r2SCAN meta-GGA run on lanthanum scandium oxide (La₂Sc₂O₅) (Imma), (0 1 1) surface plane, top layer a half layer of ScO₂, then La finished: direction-averaged surface stress (tensile positive) = -0.2 N/m
r2SCAN with HSE06 band edges run on Ag₆W₃O₈(TeO₃)₄ (C2/c), nitrogen replacing oxygen, 8f site, fractional coordinates 0.23, 0.41, 0.45 finished: acceptor level (0/-) above E_v = 0.95 eV, acceptor level (0/-) below E_c = 2.93 eV
HSE06 hybrid DFT run on (01-12)-oriented Cr₂(SO₄)₃ surface (R-3), top layer O, then O and O, from the bulk band edges finished: ionization potential = 9.77 eV
r2SCAN meta-GGA run on BₓIn₁₋ₓP (x = 0.933) (P6₃mc), random-alloy phase finished: ΔH_f = -0.34 eV per atom
r2SCAN+rVV10 run on (10-10)-oriented Ge₃TeSe₂ surface (P3m1), top layer a half layer of GeTe, then GeSe, from the bulk band edges finished: electron affinity (EA) = 4.14 eV
r2SCAN+rVV10 run on barium platinum phosphide (BaPt₂P) (I4₁/amd), (1 1 6) surface plane, top layer BaPtP, then Pt and, on the other side, top layer Pt, then BaPtP finished: mean surface energy γ = 1.02 J m-2, half the trace of the mean surface stress tensor (tensile positive) = 1.1 N/m
HSE06 hybrid DFT run on zinc-blende InP (F-43m), oxygen–hydrogen complex (O_P–Hᵢ) (remark: shallow levels aren't counted) finished: highest stable charge state = 2 e
r2SCAN+rVV10 run on RbBa4Sb3O (I4/mcm), (101) surface, ending in half a plane of RbBa2 over Sb, from the bulk band edges finished: ionization potential = 2.75 eV
r2SCAN with HSE06 band edges run on β-Ga₂Se₃, zinc replacing gallium, at (0, 0.09, 0), Wyckoff 4a (remark: further charges may be stable) finished: ZPL position for electron capture by a center of charge 0 = 1.58 eV, relaxation energy for electron capture in charge state 0 = 0.23 eV, average phonon energy for electron capture in charge state 0 = 27 meV, lower bound on the Huang–Rhys factor S for electron capture in charge state 0 = 8.6, classical electron capture barrier for charge state 0 = 1.97 eV, vertical emission energy for radiative electron capture by the 0 state = 1.35 eV
r2SCAN meta-GGA run on alpha-GaN, cadmium–manganese complex (Cd_Ga–Mn_Ga) finished: binding energy (Cd_Ga⁰ + Mn_Ga⁺ ⇌ (Cd_Ga-Mn_Ga)⁺, positive if bound) = 1.30 eV, binding energy (Cd_Ga⁻ + Mn_Ga⁺ ⇌ (Cd_Ga-Mn_Ga)⁰, positive if bound) = 0.74 eV, binding energy (Cd_Ga⁻ + Mn_Ga⁰ ⇌ (Cd_Ga-Mn_Ga)⁻, positive if bound) = 0.33 eV, binding energy (Cd_Ga⁻ + Mn_Ga⁻ ⇌ (Cd_Ga-Mn_Ga)²⁻, positive if bound) = -0.47 eV
HSE06 hybrid DFT run on rubidium magnesium chloride (RbMgCl₃) (P6₃/mmc), (10-11) surface plane, top layer Rb (out of RbCl), then RbCl₃, RbCl and Mg, from the bulk band edges finished: electron affinity (EA) = 0.48 eV
HSE06 hybrid DFT run on (0 1 0)-oriented P₂Se₂O₉ surface (Cc), top layer O (out of SeO₂), then SeO (out of SeO₂) and PO, from the bulk band edges finished: ionization potential = 9.43 eV
r2SCAN with HSE06 band edges run on antifluorite Mg₂Si, aluminum replacing silicon finished: unpaired electron count at charge 0 = 1, unpaired electron count at charge -1 = 0.00
r2SCAN with HSE06 band edges run on rock-salt CaO (Fm-3m), cerium replacing calcium (remark: further charges may be stable) finished: zero-phonon line (ZPL) for hole capture at q = +1 = 2.78 eV, reorganisation energy λ for hole capture by a centre of charge +1 = 0.89 eV, mean phonon energy ħω for hole capture at q = +1 = 63 meV, Huang–Rhys factor (lower bound) for hole capture in the +1 charge state = 14.0, classical activation energy for non-radiative capture of a hole by the defect with charge +1 = 1.01 eV, peak photon energy emitted if hole capture by the +1 charge state is radiative = 1.89 eV
PBE0 run on bixbyite In2O3 (Ia-3), Mg on In's site next to N on O's site (remark: the host may rearrange around Mg_In–N_O(+4)) finished: binding energy (Mg_In⁰ + N_O⁴⁺ ⇌ (Mg_In-N_O)⁴⁺, positive if bound) = 2.42 eV
r2SCAN+rVV10 run on NaErCl4 (P2/c), (110) surface, ending in Cl over Cl (remark: 4f levels left out) finished: occupied surface-state level above the bulk VBM = 0.61 eV, direction-averaged surface stress (tensile positive) = 0.1 N/m